When tetragonal silica (SiO2) (I41/amd) is calculated with PBEsol, the E − E(P43212) is 120.6 meV/atom.

We ran LDA on 4H-germanium (remark: doubtful) and found that its E − E(P43212) is -95.73 meV/atom.